Calculated properties

DFT-r2SCAN run on N₃SiTi₄ (No. 194), (101̄0)-oriented surface finished: E_surf = 1.65 J m⁻²
r2SCAN+rVV10 run on Br₅Sn₂Tl (No. 33), (0 0 1)-oriented surface finished: E_surf = 0.19 J m⁻²
DFT-PBEsol run on AgAuK₄ (No. 97), (1 0 1)-oriented surface finished: E_surf = 0.10 J m⁻²
DFT-r2SCAN run on Ga₅N₄ (No. 156), (0001)-oriented surface finished: E_surf = 1.09 J m⁻²
DFT-r2SCAN run on CaLiO (No. 129), (0 0 1)-oriented surface finished: E_surf = 0.53 J m⁻²
DFT-r2SCAN run on Ir₃Sm₅ (No. 130), (1 0 0)-oriented surface finished: E_surf = 1.19 J m⁻²
DFT-r2SCAN run on GaHoSc (No. 62), (1 0 0)-oriented surface finished: E_surf = 1.40 J m⁻²
r2SCAN+rVV10 run on ScRhO3 (R3c), (11-20) surface finished: E_surf = 2.20 J m⁻²
DFT-r2SCAN run on Fe₃Pt (No. 223), (1 1 1)-oriented surface finished: E_surf = 2.32 J m⁻²
DFT-r2SCAN run on FeMnSiTi (No. 216), (1 1 1)-oriented surface finished: E_surf = 1.95 J m⁻²
r2SCAN+rVV10 run on ordered MgTe₀.₈S₀.₂ (No. 119), (1 0 0)-oriented surface finished: E_surf = 0.49 J m⁻²
DFT-r2SCAN run on Al₂As₄MgSi (No. 31), (2 1 0)-oriented surface finished: E_surf = 0.70 J m⁻²
r2SCAN+rVV10 run on AgCuGeMgTe₄ (No. 82), (1 2 3)-oriented surface (remark: may be polar) finished: E_surf = 0.52 J m⁻²
DFT-r2SCAN run on Ti3SnO8 (C2/m), (40-1) surface finished: E_surf = 0.45 J m⁻²
r2SCAN+rVV10 run on wurtzite cadmium sulphide, (112̄0)-oriented surface finished: E_surf = 0.55 J m⁻²
DFT-PBEsol run on C₂Mo₂Nb (No. 63), (0 2 3)-oriented surface finished: E_surf = 2.36 J m⁻²